{"compound": "B in hcp Ru at the symmetric tilt grain boundary with boundary plane (11-21) and rotation axis [1-100]", "system": "most favorable interstitial site, 1 solute per 0.84 nm² of boundary", "method": "r²SCAN", "remark": "this method missed its lab check", "ΔE_seg from a bulk Ru interstitial site (negative = attractive) [eV]": -0.35}